Zn2NiMn3O8 (space group C2/m, monoclinic) by DFT-r2SCAN → net magnetic moment μ 0.64 μ_B/atom
Hf2Zr3Au3B (space group P63/mcm, hexagonal) by DFT-PBE → net magnetic moment μ 0.00 μ_B/atom
Rb2KMgCl5 (space group P4/mmm, tetragonal) by r2SCAN+rVV10 → net magnetic moment μ 0.00 μ_B/atom
C2H6O2Se (space group C2/c, monoclinic) by r2SCAN+D4 → net magnetic moment μ 0.00 μ_B/atom
SiAsH (space group R-3, rhombohedral) by r2SCAN+rVV10 → net magnetic moment μ 0.00 μ_B/atom
RbLaOsO4 (space group P4/nmm, tetragonal) by DFT-r2SCAN → net magnetic moment μ 0.29 μ_B/atom
Mn6Fe3Se10 (space group C222, orthorhombic) by DFT-r2SCAN → net magnetic moment μ 0.84 μ_B/atom
Na2La4Cd2O9 (space group R-3m, rhombohedral) by DFT-r2SCAN → net magnetic moment μ 0.00 μ_B/atom
Rb5Au3O2 (space group Pbam, orthorhombic) by DFT-PBE → net magnetic moment μ 0.00 μ_B/atom
LaRh3Pt2 (space group P6/mmm) by DFT-r2SCAN → net magnetic moment μ 0.00 μ_B/atom
SnMoSiO7 (space group P1, triclinic) by r2SCANh → net magnetic moment μ 0.00 μ_B/atom
CaV2O5 (space group Pmmn, orthorhombic) by r2SCAN+rVV10 → net magnetic moment μ 0.00 μ_B/atom
Sm4Mn2FeB6 (space group R-3m, rhombohedral) by DFT-r2SCAN (remark: 4f moments left out) → net magnetic moment μ 0.00 μ_B/atom
Sr4Ni2V2O11 (space group R-3m) by DFT-r2SCAN → net magnetic moment μ 0.00 μ_B/atom
VFeB3 (space group Cmcm, orthorhombic) by DFT-PBE → net magnetic moment μ 0.00 μ_B/atom
LaIrAl4Si2 (space group P4/mmm, tetragonal) by DFT-PBE → net magnetic moment μ 0.00 μ_B/atom
LiCrTe2 (space group P-3m1, trigonal) by DFT-r2SCAN → net magnetic moment μ 0.00 μ_B/atom
Ca(IO3)2 (space group C2/c) by DFT-r2SCAN → net magnetic moment μ 0.00 μ_B/atom
NiRhAl4 (space group R-3m) by DFT-PBE → net magnetic moment μ 0.00 μ_B/atom
CsLiCd3Te4 (space group Cm, monoclinic) by DFT-r2SCAN → net magnetic moment μ 0.00 μ_B/atom
NiVO3 (space group C2, monoclinic) by r2SCAN+U → net magnetic moment μ 0.60 μ_B/atom
KIn4 (space group I4/mmm, tetragonal) by r2SCAN+rVV10 → net magnetic moment μ 0.00 μ_B/atom
Ba4Sr2Ta2O11 (space group Cm, monoclinic) by DFT-r2SCAN → net magnetic moment μ 0.00 μ_B/atom
La4Pt3Si2Te2 (space group Imm2, orthorhombic) by DFT-PBE → net magnetic moment μ 0.00 μ_B/atom
Ca2TiSiO6 (space group Fm-3m) by r2SCANh → net magnetic moment μ 0.00 μ_B/atom
AgNO3 (space group P21/m, monoclinic) by DFT-r2SCAN → net magnetic moment μ 0.00 μ_B/atom
LaC3OI (space group P-3m1, trigonal) by r2SCAN+rVV10 → net magnetic moment μ 0.00 μ_B/atom
GdThSi4 (space group P6/mmm, hexagonal) by DFT-r2SCAN → net magnetic moment μ 0.00 μ_B/atom
Bi2MnCrO6 (space group P1) by r2SCAN+U → net magnetic moment μ 0.70 μ_B/atom
CoF3 (space group C2221, orthorhombic) by r2SCAN+U → net magnetic moment μ 0.00 μ_B/atom
Ti2SbTe2 (space group R-3m) by r2SCAN+rVV10 → net magnetic moment μ 0.00 μ_B/atom
CsSnO2F (space group P4/mmm, tetragonal) by DFT-r2SCAN → net magnetic moment μ 0.00 μ_B/atom